Q: What does DFT-HSE06 give for molybdenum ad-atom on a single freestanding sheet of 2H-phase WSe2 (remark: the same atoms are lower as another defect; not checked against measurements)?
A: The neutral-state formation energy with body-centred cubic molybdenum as the reference phase is 4.93 eV.